* Fe(OH)2F in C2221: HSE06 theoretical smallest direct band-gap energy Eg,dir 4.67 eV
* NaNbO2 in P-6m2: HSE06 theoretical smallest direct band-gap energy Eg,dir 2.40 eV